First-principles data

compound  symmetry  method  remark  result
Sr2Cu2In  C2/c  DFT (r2SCAN)  -  real permittivity ε′ at 633 nm -9.0; imaginary part of the relative permittivity at 633 nm 12
Sn<sub>5</sub>Ba  No. 71  DFT (r2SCAN)  -  unscreened Drude plasma frequency ħω_p 5.71 eV; lowest bare plasma energy over all polarisations 3.59 eV; lowest volume plasmon energy E<sub>p</sub> 12.13 eV; localized surface plasmon resonance quality factor −ε<sub>1</sub>/ε<sub>2</sub> at 633 nm 0.77; solar-weighted absorptance of an optically thick sample 27 %; light transmittance τ<sub>v</sub> of a 10 nm layer 21 %
TiAu2Zn  P4/mmm  DFT (r2SCAN)  -  G 46.9 GPa; elastic modulus (E) 127 GPa; Poisson ratio 0.35; volumetric mass density 12.9 g/cm³; bulk modulus under hydrostatic loading 142 GPa; universal anisotropic index 1.1
Ca12Pd6Sn  Im-3  DFT (r2SCAN)  -  plasma frequency ω<sub>p</sub> 2.16 eV; root mean square (RMS) electron velocity on the Fermi surface 3.92 ×10⁵ m/s; electrical resistivity times electron MFP 44.9 ×10⁻¹⁶ Ω m²; degree of spin polarization of the current -14 %
Zn<sub>2</sub>PtY<sub>2</sub>  No. 12  DFT (r2SCAN)  -  unscreened Drude plasma frequency ħω_p 3.66 eV; lowest bare plasma energy over all polarisations 2.68 eV; lowest volume plasmon energy E<sub>p</sub> 13.30 eV; localized surface plasmon resonance quality factor −ε<sub>1</sub>/ε<sub>2</sub> at 633 nm 0.50; solar-weighted absorptance of an optically thick sample 38 %; light transmittance τ<sub>v</sub> of a 10 nm layer 36 %
Ni<sub>3</sub>La<sub>2</sub>Sb<sub>4</sub>  No. 115  DFT (r2SCAN)  -  average Bader volume of La 23.1 Å^3; average Bader volume of Ni 15.3 Å^3; average Bader volume of Sb 27.6 Å^3
CdBeSe2  I-42d  DFT (r2SCAN)  -  EFG V<sub>zz</sub> (Se) 2.25 ×10²¹ V/m²; η of the EFG at Se 0.74
VHfAs  No. 62  DFT (r2SCAN)  -  density of states at the Fermi level 0.37 per eV per atom
CuMn<sub>3</sub>Ti<sub>4</sub>  No. 123  r²SCAN + SOC  -  magnetization due to electron spin 0.20 T
AuFrBr<sub>3</sub>  No. 139  hybrid DFT (HSE06)  -  computed band gap 0.87 eV
Ga<sub>2</sub>CoTa  No. 123  DFT (r2SCAN)  -  DOS(E<sub>F</sub>) (with SOC) 0.35 per eV per atom
Rb5VO4F2  Amm2  hybrid DFT (HSE06)  -  computed smallest direct gap 5.18 eV; computed E<sub>gap</sub> with SO coupling 5.18 eV
Ga<sub>2</sub>In<sub>8</sub>Ag  No. 71  DFT (r2SCAN)  -  average Bader volume of Ag 22.2 Å^3; average Bader volume of In 25.2 Å^3; average Bader volume of Ga 21.7 Å^3
RhNiV<sub>6</sub>  No. 200  DFT (r2SCAN)  metallic, and in good metals electrons carry most of the heat  electronic contribution to the thermal conductivity at room temperature (Wiedemann–Franz law) 9.9 W/mK; K/μ 2.12; longitudinal wave velocity 6.97 km s⁻¹; transverse elastic wave velocity v<sub>t</sub> 3.75 km s⁻¹; average acoustic velocity 4.18 km s⁻¹; Debye temperature T<sub>D</sub> 531 K; glass limit of κ<sub>lat</sub> 1.5 W/mK
LaAgOS  Pcca  r²SCAN + SOC  -  valence-band spin splitting 0.00 meV; linear-in-k valence-band spin-splitting parameter 0.00 eV Å; CB spin splitting 0.00 meV; conduction-band spin-splitting coefficient α 0.00 eV Å
PaCa<sub>2</sub>Na<sub>3</sub>S<sub>6</sub>  No. 12  DFT (r2SCAN)  -  EFG V<sub>zz</sub> (Ca) 0.84 ×10²¹ V/m²; η of the EFG at Ca 0.12; magnitude of C<sub>Q</sub>(Ca) 0.826 MHz; highest nuclear quadrupole resonance frequency of calcium 0.177 MHz; EFG V<sub>zz</sub> (Pa) 5.64 ×10²¹ V/m²; η of the EFG at Pa 0.51